Compound & System & Functional & Remark & Result \\
\hline
gaseous SiCl3Br & - & PBE0-D3(BJ) & - & μ 0.18 D; HOMO level -9.05 eV; calculated ΔE$_{HOMO}$-LUMO 7.91 eV; ZPVE 17.9 kJ mol⁻¹; S⦵(298 K) 355 J/(mol K); harmonic vibrational frequency of the most intense IR band 614 1/cm \\
a Ga dangling bond (backed by three N) near the interface of Si3N4 on the polar faces of Al0.25Ga0.75N & 0.6 Å into the Al0.25Ga0.75N from interface 1, the metal face, (0001), of Al0.25Ga0.75N against Si3N4, total charge 0, reaction: Ga-H + H′2 → Ga-H′ + HH′ & r2SCAN & one path at one site in one model; the bonds that change differ from those named; not checked against measurements & IS energy vs. isolated neutral passivated site + H$_{2}$(g) 0.79 eV; relative energy of the transition structure (zero: neutral passivated defect alone + gaseous H$_{2}$) 1.75 eV; final-state energy relative to the isolated neutral passivated site and gas-phase H$_{2}$ 0.79 eV \\
SiO$_{2}$(101) surface (α-cristobalite) bearing 4.9 OH/nm² as single silanols & reaction O-HfCl3* + MeNH2 → O-HfCl2(NHMe)* + HCl (co-reactant's ligand exchange; following O-H* + HfCl4 → O-HfCl3* + HCl; the grafted Hf is bonded to one O and one OH of the surface), 1.63 nm² cell & transition-state theory on RPBE//r2SCAN+rVV10 & r2SCAN+rVV10 missed its lab check on barriers; a lower path may exist; the products lie above the transition state; the saddle may be that of another motion & log₁₀ of the rate of crossing the barrier from the gas, per free site, in s⁻¹, at p = 1 Torr and T = 300 °C -4.7; log₁₀ of the rate of crossing the barrier from the gas, per free site, in s⁻¹, at p = 1 Torr and T = 400 °C -3.5; log10 of the rate coefficient in s⁻¹ for crossing the barrier out of the adsorbed state at 100 °C -5.0; log10 of the rate coefficient in s⁻¹ for crossing the barrier out of the adsorbed state at 200 °C -0.8; log10 of the rate coefficient in s⁻¹ for crossing the barrier out of the adsorbed state at 300 °C 1.9; log10 of the rate coefficient in s⁻¹ for crossing the barrier out of the adsorbed state at 400 °C 3.9 \\
Ir on Ti's site in amorphous TiN & mean over sites & PBEsol on r2SCAN geometries & not checked against measurements; a learned potential made the glass; some hops don't start from their lowest state; some hops differ from the host atom's; sites were chosen for an easy hop of the host's atom & defect-pair binding energy with a neighbouring V_Ti (positive: attractive, negative: repulsive) -0.31 eV; ΔE$_{a}$ vs Ti self-diffusion, vacancy hop (barrier difference − binding) -0.45 eV \\
gas-phase oxidative addition Pt(CH3)2(cod) + SiH2Cl2 → PtH(SiHCl2)(CH3)2(cod) & cod: 1,5-cyclooctadiene & PW6B95-D3(BJ)//ωB97X-D3(BJ) & the same calculation in ωB97M-V missed its lab check on transition metals' reaction enthalpies & Δ$_{r}$H(298 K) -14.3 kJ mol⁻¹ \\
adsorbed CH$_{2}$CHC on CoSi(100) (mixed Co/Si termination, SiCl precoverage 9.4 nm⁻²) & 1.17 nm² cell & rev-vdW-DF2 & the layer rearranges into a higher form than its reference, and a lower one may exist & minimum adsorbate–surface C–Si distance 1.84 Å; minimum adsorbate–surface C–Co distance 2.16 Å; maximum C-C bond length within the adsorbate 1.47 Å; C–H bond distance in the adsorbate 1.09 Å \\
reaction TiCpCl3* → Ti(cyclo[CCHCHCHCH])Cl3* + H* on Si-terminated TiSi(210) (axes b < c < a) & - & harmonic transition-state theory on optB88-vdW//rev-vdW-DF2 & the same calculation in rev-vdW-DF2 missed its lab check on barriers; the barrier may be too low, as DFT didn't follow the whole path & decadic logarithm of the forward rate coefficient in s⁻¹ at 200 °C 1.8; decadic logarithm of the forward rate coefficient in s⁻¹ at 300 °C 3.7; decadic logarithm of the forward rate coefficient in s⁻¹ at 400 °C 5.1; reactive sticking coefficient at 300 °C (log10) 0.0 \\
CCCC(CF)O adsorbed on Al-terminated θ-CuAl2(001) & - & optB88-vdW//rev-vdW-DF2 & the same calculation in rev-vdW-DF2 missed its lab check; the surface itself rearranges & formation energy relative to CH$_{4}$(g), H$_{2}$O(g), HF(g) and H$_{2}$(g) 7.92 eV \\
reduced-density amorphous InGaZnO$_{4}$ (ρ = 4.75 g cm⁻³) & In atom (bonded to 4 O; 3.58 Å from the defect) at interstitial H (charge -1; as H on metal; nearest metals Zn at 1.7 Å, In at 1.9 Å, In at 3.4 Å, Zn at 3.5 Å and Ga at 3.5 Å) & r2SCAN & not checked against measurements; a learned potential made the glass; usually not the lowest form at this charge; includes a lasting rearrangement of the glass; without the cell's charged background, about 0.2 eV higher per unit of positive charge; with the core hole its sign may differ & initial-state In 1s core-level binding energy shift relative to the In average in the defect-free film 0.28 eV; initial-state In 1s core-level shift (CLS) from the same atom's binding energy in the pristine structure 0.06 eV \\
Kr + Rh system (two neutral atoms in free space) & lowest electronic state found, spin-unrestricted & scalar-relativistic r2SCAN & - & expectation value of the total spin-squared operator S² at r = 1.3 Å 0.75; expectation value of the total spin-squared operator S² at r = 1.4 Å 0.75; expectation value of the total spin-squared operator S² at r = 1.5 Å 0.76; expectation value of the total spin-squared operator S² at r = 1.6 Å 0.76; expectation value of the total spin-squared operator S² at r = 1.8 Å 0.75; expectation value of the total spin-squared operator S² at r = 2 Å 0.76 \\
solid Ru(C5H6ClO2)3 (C5H6ClO2 has SMILES CC(=O)C(Cl)=C(C)[O-]) & molecular crystal, space group C2/c, 2 formula units per primitive cell, hypothetical packing copied from the Fe analogue & r2SCAN+rVV10//rev-vdW-DF2 & the same calculation in rev-vdW-DF2 missed its lab check on differences between like compounds & sublimation energy at 0 K without ZPE 157.8 kJ mol⁻¹; sublimation enthalpy at 298 K from the static energy with a −2RT correction 152.9 kJ mol⁻¹ \\
single F-for-Ta substitution 4.2 Å under the terminating Si plane of TaSi$_{2}$(10$\bar{1}$2) & F relaxes off the site & rev-vdW-DF2 & this method missed its lab check on pure metals & formation energy of substitutional F on the Ta site relative to HF(g) − 1/2 H$_{2}$(g) and Ta(s) 4.19 eV \\
decomposition of adsorbed CH$_{2}$CH to adsorbed CH$_{2}$C and adsorbed H on the nitrogen-terminated (10$\bar{1}$1) face of ε-TaN & - & r2SCAN+rVV10//rev-vdW-DF2 & the same calculation in rev-vdW-DF2 missed its lab check & activation energy from the adsorbed reactant 1.13 eV \\
Cu$_{2}$O(100) with bridging OH at an areal density of 5.6/nm², standing in for copper's native oxide & reaction Ru(cymene)(chd) → Ru(cymene)* + chd (with one of the surface's OH pulled off it and onto the Ru in the product's settled form; Ru(cymene)(chd) = (1,3-cyclohexadiene)(p-cymene)ruthenium), 1.43 nm² cell & r2SCAN+rVV10 & this method missed its lab check on barriers; a higher saddle may lie on the way; a lower path may exist; crowded by its periodic images; the saddle may be that of another motion & activation energy E$_{a}$ referenced to the adsorbed state 2.53 eV \\
SiF$_{2}$I⁻ formation by electron attachment to gas-phase SiF$_{2}$I$_{2}$ with loss of a neutral iodine atom & - & CCSD(T)//ωB97X-D3(BJ) & not checked against measurements & thermochemical threshold at 0 K 0.27 eV \\
RuO$_{4}$ over fluorinated β-Ga$_{2}$O$_{3}$(010) bearing F at 2.9 nm⁻² in terminal and 8.7 nm⁻² in bridging sites & coverage 0.73 per nm², intact & r2SCAN+rVV10 & not checked against measurements; the surface is metastable, as it has a lower form & E$_{ads}$ (negative for stable adsorption) -1.19 eV \\
the gas-phase dissociative electron attachment e⁻ + GeFBr2 → GeBr2⁻ + F & - & PBE0-D3(BJ)//ωB97X-D3(BJ) & not checked against measurements & thermochemical threshold at 0 K 1.58 eV \\
boron at the (10$\bar{1}$3)[1$\bar{2}$10] symmetric tilt grain boundary in hcp ruthenium & one solute atom per 0.67 nm² & RPBE & only its sign in r2SCAN was checked against measurements & solute-induced change in the work of separation per solute atom in the Rice-Wang model, lowest-energy site on either fracture surface (negative = embrittling) 0.19 eV \\
hydroxylated m-ZrO$_{2}$($\bar{1}$11) slab carrying 4.5 bridging OH per nm² & reaction O-H* + Ru(dmbd)(CO)3 → O-Ru(CO)3(dmbd·H)* (Ru(dmbd)(CO)3 = tricarbonyl(2,3-dimethylbutadiene)ruthenium), 1.33 nm² cell, gas at 10 Pa & transition-state theory on optB88-vdW//r2SCAN+rVV10 & r2SCAN+rVV10 missed its lab check on sticking probabilities; a higher saddle may lie on the way; a lower path may exist; the product can fall back, so it assumes a further step that takes 1 s; with estimated vibrations & base-10 logarithm of the per-site net rate in s⁻¹ at 150 °C, assuming no competing reactions -10.0; base-10 logarithm of the per-site net rate in s⁻¹ at 250 °C, assuming no competing reactions -10.9; base-10 logarithm of the per-site net rate in s⁻¹ at 350 °C, assuming no competing reactions -11.8; base-10 logarithm of the per-site net rate in s⁻¹ at 450 °C, assuming no competing reactions -12.4 \\
gas-phase reaction MoCpEt(CO)3 + NH3 → MoEt(NH2)(CO)3 + CpH & - & ωB97M(2)//PBE0-D3(BJ) & not checked against measurements; the saddle lies below the separated products; the barrier from the reactants' complex may be much higher & H$_{TS}$ − ΣH(separated reactants) at 298 K, one step 200.7 kJ mol⁻¹ \\
F interstitial in amorphous Ga-Zn-O (Ga:Zn = 1:5) & charge -1, as a fluoride ion, with F bonded to Zn at 2.09 Å, Zn at 2.20 Å, Zn at 2.31 Å, Zn at 2.42 Å & r2SCAN & a learned potential made the glass & highest harmonic vibrational frequency of the defect atoms (host fixed) 279 1/cm; QTAIM charge of that F atom -0.82 e \\
fluorinated α-Al$_{2}$O$_{3}$ (0001) surface with an F coverage of 15.3 nm⁻² & ligand transfer F* + Ga(CH3)3 → CH3* + GaF(CH3)2, which hands CH3 to a top Al atom (originally bonded to 3 O and 3 F), 1.37 nm² cell & rev-vdW-DF2//r2SCAN+rVV10 & r2SCAN+rVV10 missed its lab check on barriers & activation energy E$_{a}$, referenced to the adsorbed state 1.60 eV; ΔE$_{TS}$ (relative to the separated reactants) 1.27 eV \\
amorphous indium gallium zinc oxide with an atomic ratio of In:Ga:Zn = 2:2:1 & Zn atom (bonded to 4 O at 1.86 to 2.15 Å), defect-free, quenched sample 8 & r2SCAN with semicore states & such values missed their lab check; a learned potential made the glass & ⁶⁷Zn quadrupolar coupling constant C_Q 31.9 MHz \\
gaseous PCl2(OH) & - & PBE0-D3(BJ) & - & P-Cl bond length (central atom to ligand) 2.069 Å; P-O bond length (central atom to ligand) 1.604 Å; q(P) of the central atom, IAO 0.94 e; q(P) of the central atom from Bader analysis 1.90 e \\
gaseous Si(NMe2)2(OEt) & name: bis(dimethylamido)(ethoxo)silicon & ωB97M-V//ωB97X-D3(BJ) & - & Si 3p weight in the hole orbital created by vertical ionization 37 %; Si 3s weight in the hole orbital created by vertical ionization 20 %; N 2p weight in the hole orbital created by vertical ionization 19 %; O 2p weight in the hole orbital created by vertical ionization 8 %; C 2p weight in the hole orbital created by vertical ionization 4 %; H 1s weight in the hole orbital created by vertical ionization 4 % \\
gas-phase dissociation CrMe⁺ → Cr + CH3⁺ & - & ωB97M-V//ωB97X-D3(BJ) & not checked against measurements & dissociation energy at 0 K 4.55 eV \\
V_O near the a-HfO$_{2}$/1L-WSe$_{2}$ interface & 4.2 Å into the amorphous HfO2 from interface 2, at a site bonded to 3 Hf, Fermi level at the VBM of monolayer WSe2, against O2 molecules & HSE06+D3(BJ) & one site in one model; not converged with the cell's size; not checked against measurements & E$_{f}$ (q = 0) 6.42 eV \\
substitutional Si on the Hf site in the W(110)/m-HfO$_{2}$(010)/W(110) metal–insulator–metal stack & 2.8 Å from the electrode's outer plane at interface 1, at a site bonded to 5 O, 9.4×10¹³ per cm² & PBEsol & one site in one model; includes another atom's leaving its site; not checked against measurements & formation energy ΔE$_{form}$ at μ$_{e}$ = electrode Fermi energy (reference phases: Si and HCP Hf) 2.43 eV \\
clean (110) surface of RuAl & Si atom (bonded to O and 3 C) of intact adsorbed SiMe3(OMe), coverage 1.00 per nm² & r2SCAN ΔSCF on r2SCAN+rVV10 geometries & not checked against measurements; at best metastable, as a reacted form is lower & initial-state part of the Si 2p3/2 shift (relative to Si bonded to O and 3 C in gaseous SiMe3(OMe), after adding the adsorbate-free surface's work function) 1.62 eV \\
single-layer MoS$_{2}$ with an amorphous HfO$_{2}$ overlayer & Hf atom (bonded to 5 O at 1.99 to 2.13 Å; 2.1 Å into the amorphous HfO2 from the interface) in a stack & r2SCAN ΔSCF on HSE06+D3(BJ) geometries & atoms' shifts narrowly missed their lab check; one small model of the interface; the frozen core made Hf's shifts 21% too large in test molecules & Hf 4f binding energy shift relative to the average inside the amorphous HfO$_{2}$ -0.38 eV \\
amorphous In$_{2}$O$_{3}$ (a-In$_{2}$O$_{3}$) & In atom (bonded to 5 O; to 6 O without the defect; 2.50 Å from the defect) at interstitial H (charge -1; as H on metal; nearest metals In at 1.8 Å, In at 2.3 Å, In at 2.5 Å, In at 2.5 Å and In at 3.2 Å) & HSE06 on r2SCAN geometries & such values missed their lab check, which had only other elements; a learned potential made the glass; usually not the lowest form at this charge & C_Q(¹¹⁵In) -202 MHz \\
hydrogenated amorphous silicon carbon nitride (SiCN:H) with 39 at.% H (model composition Si$_{36}$N$_{22}$C$_{28}$H$_{54}$) & reaction Si-N + HF → Si-F + H-N of one molecule with one Si-N bond, at the bond with the lowest transition state found & r2SCAN on r2SCAN+rVV10 geometries & barely checked against measurements; the glass is a bond-switching model; probably about 0.2 eV too low, to judge by coupled cluster on molecules; the molecule may have easier ways to react & E$_{TS}$ − E(lowest state of the molecule beside the bond) 0.42 eV \\